Simulation summary

[r²SCAN] orthorhombic In2Al3As3Sb2 (Imm2, no. 44): lattice constant a = 4.265 Å, lattice constant b = 4.266 Å, lattice constant c = 30.22 Å, density = 4.705 g/cm³, mean distance to the nearest neighbour = 2.576 Å